With r2SCAN+rVV10, we obtain for the etch step (*Si)2(*SiH)SiF + F2(g) → (*Si)2SiF2 + *SiHF (F2 breaking the Si-Si dimer bond) on Si(100)-(2×1):H with one H on each dimer atom (1.18 nm² slab cell) a length of the new Si-F bond in the product (shorter of two) of 1.59 Å and a length of the new Si-F bond in the product (longer of two) of 1.60 Å.
Calculations on the etch step (*O)3Si(CH3) + HF(g) + H2O(g) → (*O)2SiF(CH3) + *OH + H2O(g) (HF breaking the Si-O back bond, with H2O as the proton's relay) on α-cristobalite SiO2(101) with 4.9 single silanols per nm² (1.63 nm² cell) with r2SCAN+rVV10 yield a final-state length of the newly formed Si–F bond of 1.61 Å and a final-state length of the newly formed O–H bond of 0.96 Å.
With r2SCAN+rVV10, we obtain for the etch step (*N)3Si(NH2) + HF(g) + H2O(g) → (*N)2SiF(NH2) + *NH + H2O(g) (HF breaking the Si-N back bond, with H2O as the proton's relay) on amorphous Si<sub>3</sub>N<sub>4</sub> with NH<sub>2</sub> and NH surface densities of 4.3 and 4.3 nm⁻² (Si site with initial Si-N bond lengths of 1.73, 1.73, 1.79 and 1.79 Å, cleavage of the 1.79 Å bond, 1.16 nm² surface cell) (remark: its edge-sharing tetrahedra may be unusually reactive; one patch of a glass that a learned potential made; one site of one small amorphous model; the surface is metastable, as it has a lower form) a final-state length of the newly formed Si–F bond of 1.66 Å and a final-state length of the newly formed N–H bond of 1.01 Å.
Calculations on the etch step (*Si)SiF3 → *SiF + SiF2(g) (SiF2 leaving; once the site has reacted with 2 F2) on (100)-(2×1) Si<sub>0.5</sub>Ge<sub>0.5</sub> with one F on each dimer atom (Si site with initial bonds d(Si–F) = 1.56, 1.59 and 1.60 Å, d(Si–Si) = 2.34 Å, A<sub>cell</sub> = 1.22 nm²) with r2SCAN+rVV10 (remark: one random arrangement of the alloy) yield a product-state length of the new Si-F bond of 1.61 Å.